GaKCs3I5 [P1] / SG4 (remark: doubtful: it includes the strain energy of another functional's geometry) / energy of mixing from K4GaI5 and Cs4GaI5 in the I4 structure 6.754 meV/atom